First-principles data

Compound; Space group; Case; Method; Remark; Result
Zr2Nb2CN3; P4mm, no. 99; -; DFT (PBEsol); -; density of states within about 0.2 eV of the Fermi level 0.344 states/eV per atom
HfTiAu2; P4mm; -; DFT (LDA); -; "density of states within about 0.2 eV of the Fermi level 0.507 states/eV per atom; mean Fermi velocity 4.470 10⁵ m/s"
TaPt; P4/nmm, no. 129; (100) plane strained biaxially by +1.5%; optB88-vdW; -; "density of states within about 0.2 eV of the Fermi level 0.472 states/eV per atom; mean Fermi velocity 5.628 10⁵ m/s; energy relative to the unstrained cell 4.828 meV/atom; mean in-plane stress, positive in tension 2.954 GPa"
V2Sn; I4/mmm; -; WC; -; "density of states within about 0.2 eV of the Fermi level 0.699 states/eV per atom; mean Fermi velocity 3.162 10⁵ m/s"
Li2PtSb; F-43m, no. 216; -; WC; -; "density of states within about 0.2 eV of the Fermi level 0.306 states/eV per atom; mean Fermi velocity 8.199 10⁵ m/s"
TaSb2; Immm; -; MVS; -; density of states within about 0.2 eV of the Fermi level 0.671 states/eV per atom
NbVB8; C2/m, no. 12; -; revTPSS; -; density of states within about 0.2 eV of the Fermi level 0.312 states/eV per atom
Pt2Mo-type VNi2; -; (001) plane strained biaxially by -1.6%; hybrid DFT (HSE06); -; "density of states within about 0.2 eV of the Fermi level 0.556 states/eV per atom; mean Fermi velocity 5.302 10⁵ m/s; energy relative to the unstrained cell 7.676 meV/atom; mean in-plane stress, positive in tension -7.273 GPa"
Cu6MgAl; Fm-3m, no. 225; keeping the Pt6MgAl lattice; mBEEF; -; density of states within about 0.2 eV of the Fermi level 0.322 states/eV per atom
LaInSiSn; Pmmm, no. 47; keeping the LaInGaSn lattice; DFT (PBEsol); -; "density of states within about 0.2 eV of the Fermi level 0.520 states/eV per atom; Drude plasma energy (mean over directions) 6.620 eV; resistivity times mean free path, ρλ (mean over directions) 10.67 10⁻¹⁶ Ω m²"
KAg2CuO2; I4/mmm, no. 139; keeping the KNa2CuO2 lattice; DFT (PBEsol); -; density of states within about 0.2 eV of the Fermi level 0.144 states/eV per atom
PtSnS2Te2; P3m1, no. 156; -; optPBE-vdW; -; "density of states within about 0.2 eV of the Fermi level 0.327 states/eV per atom; shear modulus (Hill average) 10.94 GPa; Young's modulus (Hill average) 29.02 GPa; elastic constant C11 76.93 GPa; elastic constant C12 41.81 GPa; elastic constant C13 20.15 GPa"
1T-VSe2; P-3m1, no. 164; +3% shear, axes [1-100] and [11-20]; HSE06+D3(BJ); doubtful: the cells may be in different spin or electronic states, so their differences needn't come from the stated change; "density of states within about 0.2 eV of the Fermi level 0.169 states/eV per atom; spin polarisation near the Fermi level 39.49 %; largest spin moment on one atom 1.433 μB; energy relative to the unstrained cell -29.55 meV/atom; shear stress -1.804 GPa"
Ti2TaNbGe2; P-4m2, no. 115; keeping the Sc2TaNbGe2 lattice; revTPSS; -; density of states within about 0.2 eV of the Fermi level 0.683 states/eV per atom
MgHg3S2Se2; R-3m; -; DFT (r2SCAN); -; density of states within about 0.2 eV of the Fermi level 0.383 states/eV per atom
La2FeSn; R3m; -; DFT (r2SCAN); not the ground state; "density of states within about 0.2 eV of the Fermi level 0.542 states/eV per atom; mean Fermi velocity 2.649 10⁵ m/s; spin polarisation near the Fermi level -13.27 %; largest spin moment on one atom 2.806 μB"
BaIrF6; R-3m; -0.75% biaxial strain in the (11-20) plane; DFT (LDA); -; "density of states within about 0.2 eV of the Fermi level 0.951 states/eV per atom; spin polarisation near the Fermi level -92.14 %; largest spin moment on one atom 0.677 μB"
Cu2CdGeSeTe3; Cm, no. 8; (001) plane strained biaxially by -1.5%; SG4; -; "density of states within about 0.2 eV of the Fermi level 0.050 states/eV per atom; energy relative to the unstrained cell 2.356 meV/atom; mean in-plane stress, positive in tension -0.921 GPa"
BaSr3Zn2; P4mm; -; hybrid DFT (HSE06); -; density of states within about 0.2 eV of the Fermi level 0.817 states/eV per atom
PdPtNi2GeSi; P4mm, no. 99; under uniaxial strain of -0.8% in the [110] direction; DFT (PBEsol); -; "density of states within about 0.2 eV of the Fermi level 0.177 states/eV per atom; energy relative to the unstrained cell 0.651 meV/atom; uniaxial stress, positive in tension -2.012 GPa"
ScZrRuCo; P4mm, no. 99; (100) plane strained biaxially by +2.4%; DFT (r2SCAN); -; "density of states within about 0.2 eV of the Fermi level 0.414 states/eV per atom; mean Fermi velocity 3.430 10⁵ m/s; energy relative to the unstrained cell 18.18 meV/atom; mean in-plane stress, positive in tension 7.082 GPa"
HfTiZnCu; P4mm, no. 99; keeping the HfTiAuCu lattice; hybrid DFT (HSE06); -; "density of states within about 0.2 eV of the Fermi level 0.267 states/eV per atom; mean Fermi velocity 6.126 10⁵ m/s"
SrCuSn; P63/mmc, no. 194; -; HSE03; -; density of states within about 0.2 eV of the Fermi level 0.648 states/eV per atom
Ni2In3; P-3m1; -1.6% uniaxial strain along [11-20]; LDA (VWN); -; density of states within about 0.2 eV of the Fermi level 0.333 states/eV per atom
TiCu3; Pmmn; -1% uniaxial strain along [010]; AM05; -; density of states within about 0.2 eV of the Fermi level 0.672 states/eV per atom
HfCu4Zn; F-43m; -; DFT (LDA); -; density of states within about 0.2 eV of the Fermi level 0.185 states/eV per atom
InAl2PBi2; P3m1; -; hybrid DFT (HSE06); -; density of states within about 0.2 eV of the Fermi level 0.056 states/eV per atom
InGaAsSb; P4mm, no. 99; (001) biaxial strain, ε∥ = +1.5%, ε⊥ = 0; HISS+SOC; -; "density of states within about 0.2 eV of the Fermi level 0.293 states/eV per atom; mean Fermi velocity 9.345 10⁵ m/s; energy relative to the unstrained cell 4.376 meV/atom; mean in-plane stress, positive in tension 1.777 GPa"
YRuCu; Imma; -2% biaxial strain in the (001) plane; N12; -; density of states within about 0.2 eV of the Fermi level 0.580 states/eV per atom
Mg5TiAl2; C222, no. 21; -; PBEsol+SOC; -; "density of states within about 0.2 eV of the Fermi level 0.719 states/eV per atom; largest spin moment on one atom 0.683 μB; largest orbital moment on one atom, in size 0.013 μB"
MgCu2VTe4; I-42m, no. 121; -; hybrid DFT (HSE06); -; "density of states within about 0.2 eV of the Fermi level 0.290 states/eV per atom; spin polarisation near the Fermi level 62.32 %; largest spin moment on one atom 2.049 μB"
MgPtPdSn; Pmmm, no. 47; -; SCAN; -; "density of states within about 0.2 eV of the Fermi level 0.364 states/eV per atom; mean Fermi velocity 8.384 10⁵ m/s"